1. Ir₅PtAl₆ [Cmmm]: DFT (r2SCAN) (remark: metallic, and in good metals electrons carry most of the heat) bulk over shear modulus 2.09, longitudinal sound speed 5.43 km/s, transverse sound speed 2.93 km/s, mean sound speed 3.27 km/s, Debye temperature 408 K, minimum lattice thermal conductivity 1.1 W/(m K)
2. Sc3Ni20B6 [Fm-3m]: DFT (r2SCAN) reflectance (450 nm) 47 %, reflectance (550 nm) 53 %, reflectance (633 nm) 58 %, reflectance (650 nm) 58 %